1. monoclinic PdSe₂ (space group P2₁/c, #14): r2SCAN+rVV10 elastic constant (C46) -13.3 GPa
2. triclinic C₈H₁₈Cl₂N₂O₂Zn (space group P1̄, #2): r2SCAN+rVV10 elastic constant (C45) 0.8 GPa, elastic constant (C46) 0.4 GPa, elastic constant (C56) -2.8 GPa
3. hexagonal Sc₂CSe (space group P6₃/mmc, #194): r²SCAN elastic constant (C11) 238 GPa, elastic constant (C12) 68.3 GPa, elastic constant (C13) 60.6 GPa, elastic constant (C33) 256 GPa, elastic constant (C44) 89.3 GPa
4. tetragonal YPdGa₃ (space group I4̄m2, #119): r²SCAN elastic constant (C11) 150 GPa, elastic constant (C12) 62.8 GPa, elastic constant (C13) 84.1 GPa, elastic constant (C33) 173 GPa, elastic constant (C44) 36.0 GPa, elastic constant (C66) 39.9 GPa